First-principles data

Task: estimate the PBEsol ΔSCF on r2SCAN+rVV10 geometries result for a surface Zn atom (bonded to 4 O; 1.5 Å below the adsorbate-free surface's top heavy atom) beside the adsorbed product of the step O-H* + O-Mg(C5H5)* → (O)2Mg* + CpH (earlier: MgCp2 binds at O-H and loses Cp as CpH) on OH-terminated amorphous InGaZnO4 (6.9 OH nm⁻²) (at a coverage of 0.86/nm²) (remark: its lab check passed, but had no case like this; one small patch, and a learned potential made the glass; the surface is metastable, as it has a lower form; the product may have lower forms).
Answer: core-level Zn 2p3/2 binding-energy shift (relative to the substrate's own line) 0.13 eV